First-principles data

| crystal | space group | case | theory | remark | result |
|---|---|---|---|---|---|
| wurtzite-stannite ZnCu$_2$GeS$_4$ | - | Si$_{S}$ (site 1 of 3), sublattice concentration 1/16 | r2SCAN | - | substitution energy 2.7 eV |
| orthorhombic Rh$_6$ZrSc$_5$ | Cmmm | - | HSE06 | doubtful: it includes the strain energy of another functional's geometry | energy of formation -1.2 eV per atom |
| orthorhombic CuPd$_8$Ge$_2$ | Immm | - | PBEsol | - | bulk modulus 182 GPa |
| Ni$_2$Sc$_3$Mg$_2$ | - | (110) thin film, around 11 Å in thickness, indices relative to the ordered structure's axes, outermost Mg exchanged for Li | r2SCAN | - | density of states within about 0.2 eV of the Fermi level 0.771 states/eV per atom; spin polarisation near the Fermi level 10.48 %; largest spin moment on one atom 0.594 μB |